At the LDA level, WTeS [Cm, no. 8] (remark: doubtful: it includes the strain energy of another functional's geometry) shows a formation energy referenced to the R3m phases of WS2 and WTe2 of 36.31 meV per atom.

At the MACE-MPA-0 (machine-learned potential) level, the (110) face of titanium mononitride (TiN) (5.9 Å film) shows a surface energy γ of 2.6 J m-2.

According to PBE, a substitutional In impurity at the Pb site in PTO (PbTiO3) [Cmm2, no. 35] (under +1% of biaxial strain in the (110) plane, 16.7% In) (remark: doubtful) has a largest on-site spin moment of 0.387 μ_B.

At the LDA level, SnGeCSi2 [Cm, no. 8] shows a N(E) within ~0.4 eV of E_F of 0.255 states/eV per atom.